Simulation summary

crystal, system, theory, remark, initial-state chemical shift of the O 1s binding energy from its mean in the defect-free film [eV], initial-state ΔBE(O 1s) vs. the same atom without the defect [eV]
amorphous 3:2:1 indium-gallium-zinc oxide, "O atom (bonded to 3 In; 3.09 Å from the defect) at interstitial H (charge +1; as a hydroxyl; nearest metals Ga at 2.4 Å, In at 2.6 Å, Ga at 2.7 Å, Ga at 2.7 Å and In at 3.2 Å)", r2SCAN, "not checked against measurements; a learned potential made the glass; without the cell's charged background, about 0.2 eV higher per unit of positive charge; with the core hole its sign may differ", -0.13, 0.08